Simulation summary

TPSS predicts that a neutral Sb antisite on the Ga site (site 5 of 5) in triclinic Ga5InP3Sb3 (space group P1, #1) (pure-element reservoirs, 24-atom supercell) (remark: doubtful: it includes the strain energy of another functional's geometry) has an energy of formation of 2.0 eV.

r2SCAN+rVV10 predicts that Te substituting for Br in CsTlBr2 (space group R-3m) (1 in 14) has a total magnetization of the cell of 1 Bohr magnetons and a maximum site-projected spin moment of 0.509 Bohr magnetons.

DFT (r2SCAN) predicts that Sn substituting for Ga in V3GaC2 (space group P63/mmc) (1 in 8) has an a of 2.926 Å, a c-axis length of 17.70 Å, an average distance from the dopant site to its 12 nearest neighbors of 2.842 Å and a lattice volume change on a per-atom basis of 1.019 %.

r2SCAN+SOC gives tetragonal intermetallic TaPd2 (001) (space group I4/mmm, #139) (film thickness 16.7 Å) a surface energy of 2.2 J m⁻².